First-principles data

| compound | space group | theory | cell length a [angstrom] | unit-cell parameter c [angstrom] | measured |
|---|---|---|---|---|---|
| FeGe2 (iron digermanide) | I4/mcm | r2SCAN+D4 | 5.888 | 4.897 | a = 5.899, c = 4.991 Å (Fe2B type) |